Simulation summary

BaPdZn2(110) (Cmcm, no. 63) (slab thickness = 11.8 Å) was studied in DFT (r2SCAN), where its surface energy equals 0.82 J/m2.

AsCaK(100) (P4/nmm, no. 129) (slab thickness = 12.7 Å) was studied in HSE03, where its electron affinity equals 2.37 eV.

A phosphorus-for-oxygen substitution in α-Ga2O3 (R-3c, no. 167) (1 out of 24) was studied in DFT-PBEsol (remark: doubtful), where its calculated widest gap near the Fermi level equals 0.573 eV. Measurements on undoped Ga2O3 (α, corundum, R-3c) find a band gap of 5.1 eV.

Within DFT-PBEsol, IrMnTi4(110) (P4/mmm, no. 123) (slab thickness = 8.5 Å) is found to have a surface energy of 2.16 J/m2.